First-principles data

- triclinic Bi₃Cs₂RbSSe₃Te₂ (No. 1): LDA (remark: doubtful: it includes the strain energy of another functional's geometry) energy relative to the composition-weighted average of Cs₃Bi₃Te₂SSe₃ and Rb₃Bi₃Te₂SSe₃ in their Cm forms 1.776 meV/atom